Calculated properties

MgBeC$_2$N$_4$ (C222, #21) was studied in LDA (remark: doubtful: it includes the strain energy of another functional's geometry), where its E$_{mix}$ (ref. BeCN$_2$ and MgCN$_2$, both I$\bar{4}$m2) equals -3.823 meV/atom.